a single copper adatom on a pseudomorphic palladium monolayer on copper (100) was studied in transition-state theory on PBEsol with r2SCAN+rVV10's prefactor (remark: not checked against measurements; the adatom is partly embedded, or the surface buckles under it; the added element's arrangement is assumed), where its hop frequency per pathway in the easiest direction at 25 °C equals 57 s⁻¹, its hop frequency per pathway in the easiest direction at 100 °C equals 8500 s⁻¹, its hop frequency per pathway in the easiest direction at 250 °C equals 2.6e+06 s⁻¹ and its hop frequency per pathway in the easiest direction at 400 °C equals 6e+07 s⁻¹.
Within transition-state theory on PBEsol with r2SCAN+rVV10's prefactor, a single Cu adatom on Ru(0001) with Ti in a quarter of its top layer (remark: not checked against measurements; the added element's arrangement is assumed) is found to have a hop frequency per pathway in the easiest direction at 25 °C of 160000 s⁻¹, a hop frequency per pathway in the easiest direction at 100 °C of 4.3e+06 s⁻¹, a hop frequency per pathway in the easiest direction at 250 °C of 1.9e+08 s⁻¹ and a hop frequency per pathway in the easiest direction at 400 °C of 1.5e+09 s⁻¹.